{"compound": "Cu₅Ni₂Co", "space_group": "R3m, no. 160", "method": "DFT-PBEsol", "transverse speed of sound in a polycrystal [km/s]": 2.841, "elastic Debye temperature [K]": 427.2}
{"compound": "Mg₃CaB₁₆", "space_group": "Pm, no. 6", "method": "MACE-MPA-0 (machine-learned potential)", "transverse speed of sound in a polycrystal [km/s]": 5.920, "elastic Debye temperature [K]": 939.0}
{"compound": "Ni₂PdPtSiGe₃", "space_group": "Pm, no. 6", "method": "MACE-MPA-0 (machine-learned potential)", "transverse speed of sound in a polycrystal [km/s]": 2.375, "elastic Debye temperature [K]": 323.2}
{"compound": "Sc2Cu3AgAl6", "space_group": "P-6m2", "method": "PET-OMAD-S (machine-learned potential)", "transverse speed of sound in a polycrystal [km/s]": 3.645, "elastic Debye temperature [K]": 477.5}
{"compound": "PdNiPt₂Fe₈", "space_group": "C2/m, no. 12", "method": "PET-OMat-S (machine-learned potential)", "transverse speed of sound in a polycrystal [km/s]": 1.612, "elastic Debye temperature [K]": 232.3}
{"compound": "Ti3Cr3Si2", "space_group": "R32", "method": "MACE-MPA-0 (machine-learned potential)", "transverse speed of sound in a polycrystal [km/s]": 4.247, "elastic Debye temperature [K]": 596.2}
{"compound": "ScNa₂SbSe₂S₂", "space_group": "P2/m, no. 10", "method": "PET-OMat-S+D3(BJ) (machine-learned potential)", "transverse speed of sound in a polycrystal [km/s]": 2.740, "elastic Debye temperature [K]": 321.5}
{"compound": "Al₄Cu₆NiCo", "space_group": "C2/m, no. 12", "method": "PET-OMat-S (machine-learned potential)", "transverse speed of sound in a polycrystal [km/s]": 2.711, "elastic Debye temperature [K]": 387.0}